TM gives Ti3GaC (Cmcm) (remark: doubtful: it includes the strain energy of another functional's geometry) a formation energy from the elements of -0.76 eV per atom.
r2SCAN meta-GGA gives orthorhombic CdZnSn2Sb4 (Ama2, no. 40) a formation energy from the elements of -0.06 eV per atom.
PET-OMAD-S (machine-learned potential) gives tetragonal TiNbGe(001) (I4/mmm, no. 139) (slab thickness = 14.2 Å) an E_surf of 1.37 J m-2.
rVV10 gives monoclinic Pt3S4Te2 (C2/m, no. 12) a DOS within ~0.4 eV of E_F of 0.288 states/eV per atom.
r2SCAN meta-GGA predicts that manganese replacing zirconium in cubic Zr4Co7Ge6 (Im-3m, no. 229) (doped with 12.5% manganese) (remark: doubtful: the cells may be in different spin or electronic states, so their differences needn't come from the stated change) has a unit cell dimension a of 7.848 angstrom and a relative change in mean atomic volume of 0.844 %.
r2SCAN meta-GGA predicts that gallium replacing indium in tetragonal Nb3In (P4/mmm, no. 123) (1 out of 8) has an energy of substitution of -0.34 eV.
PET-OMAD-S (machine-learned potential) predicts that monoclinic Au4Ag2Cd3 (C2/m, no. 12) has a formation energy from the elements of -0.14 eV per atom.
r2SCAN meta-GGA gives cubic Be3HgS4 (P-43m, no. 215) a formation energy from the elements of -0.88 eV per atom.
r2SCAN meta-GGA predicts that a (100)-cut slab of Pd8SbTe2 (thickness ≈ 7 Å, indices referred to the ordered cell) has a vacuum work function of 4.56 eV.
DFT (PBEsol) predicts that monoclinic Ti2TaW2Mo4(001) (C2/m, no. 12) (slab thickness = 20.1 Å) has a vacuum work function of 4.60 eV.
r2SCAN meta-GGA predicts that Hg substituting for In in La3Rh2In3 (P31m) (1 in 9) has an energy of substitution of 0.04 eV.
DFT (PBEsol) gives chlorine replacing oxygen in rhombohedral Y3O (R-3c, no. 167) (1 out of 8) (remark: doubtful: two programs disagree under PBEsol) an energy of substitution of 3.06 eV.
PET-OMAD-S (machine-learned potential) predicts that IrPtGe4 (I41/amd) has a formation energy from the elements of -0.32 eV per atom.
mBEEF predicts that trigonal CuGaTe2 (P3m1, no. 156) (remark: doubtful: it includes the strain energy of another functional's geometry) has a formation energy from the elements of -0.27 eV per atom. Experimentally, CuGaTe2 (I-42d) has a formation enthalpy of -168.2 kJ/mol.
DFT (PBEsol) gives a (11-20) film of Ho2CF2 (about 7 Å thick) a highest spin magnetic moment among all atomic sites of 3.773 μB.
r2SCAN+D3(BJ) predicts that Ca2V2O7 (C2/m) has a static k value of 8.9.
BEEF-vdW gives rhombohedral Al4Hf2ZrC6 (R3m, no. 160) a DOS within ~0.4 eV of E_F of 0.134 states/eV per atom.
r2SCAN meta-GGA predicts that the (010) surface of La2In (Pnma) (8.3 Å film) has a mean distance to the closest neighbouring atom of 3.328 angstrom, a film thickness measured between the outermost atomic centers of 5.865 angstrom and a smallest interatomic separation of 3.172 angstrom.
SCAN gives monoclinic K2HOBr(100) (P2_1/m, no. 11) (slab thickness = 12.6 Å) (remark: doubtful: it includes the strain energy of another functional's geometry) an E_surf of 0.23 J m-2.
PBEsol+DMFT predicts that germanium replacing silicon (next to 9 Ir and 1 Ni) in orthorhombic Ir3NiSi2 (Pmc2_1, no. 26) (1 out of 8) has a largest screened d-shell local moment in the paramagnetic phase of 0.133 μB and a largest unscreened (instantaneous) d-shell local moment of 1.007 μB.
HSE06 hybrid DFT gives tetragonal Ta8Zn (I4/mmm, no. 139) (remark: doubtful: it includes the strain energy of another functional's geometry) a formation energy from the elements of 0.01 eV per atom.
r2SCAN meta-GGA predicts that tantalum replacing zirconium in hexagonal Hf6Zr2Mn (P-62m, no. 189) (1 out of 6) has a DOS within ~0.4 eV of E_F of 1.061 states/eV per atom.
PET-OMat-S (machine-learned potential) gives Cr2Ga2Se3S3 (Cm) (remark: doubtful: it includes the strain energy of another functional's geometry) a formation energy from the elements of -0.61 eV per atom.
r2SCAN meta-GGA predicts that tetragonal Al2MoO6 (P4_2/mnm, no. 136) has a calculated largest energy gap near the Fermi level of 1.194 eV and a calculated occupied-unoccupied gap of 1.194 eV.